compound; case; method; remark; result
Cl substituting for Co at the coincidence interface of B20 CoSi(001) with Ru(0001); one solute atom per 0.96 nm², matched at 5:15 surface cells, rotated by 11.6°, Ru strained by 2.5% and -1.4%; RPBE; "the same calculation in r2SCAN missed its lab check; an idealized interface, with no sites tried inside the Ru; the interface was relaxed in a higher electronic state; the host has moments that may be an artifact; the conductor would break within itself first"; Rice-Wang change in the work of separation per solute atom (negative if embrittling) (solute on the Ru fracture surface) -4.84 eV
interfacial Ge in the Mo(110)/N-TiN(111) coincidence interface (N-terminated TiN); one solute atom per 0.98 nm², matched at 14:13 surface cells, rotated by 0.8°, TiN strained by 0.2% and -2.7%; r2SCAN; "this method missed its lab check; an idealized interface, with no sites tried inside the TiN; the fracture surfaces are metastable"; "Rice-Wang change in the work of separation per solute atom (negative if embrittling) (solute on the Mo fracture surface) -1.84 eV; change in the work of separation per area (solute on the Mo fracture surface) -0.30 J/m²"
Ga at the Cu/TaN coincidence phase boundary, (111) plane of Cu against the Ta-terminated (0001) plane of WC-type TaN; one solute atom per 0.66 nm², matched at 4:3 surface cells, rotated by 30°, TaN strained by -0.6% and -0.6%; r2SCAN; "this method missed its lab check; an idealized interface, with no sites tried inside the TaN; the host has moments that may be an artifact; the conductor would break within itself first"; "Rice-Wang change in the work of separation per solute atom (negative if embrittling) (solute on the TaN fracture surface) -0.10 eV; change in the work of separation per area (solute on the TaN fracture surface) -0.02 J/m²"
Co substituted for Si at the (211) twin boundary of C11b-type MoSi₂; one solute atom per 0.85 nm²; PBEsol; not checked against measurements; Rice-Wang change in the work of separation per solute atom (negative if embrittling) (solute left where the cleavage finds it) 2.17 eV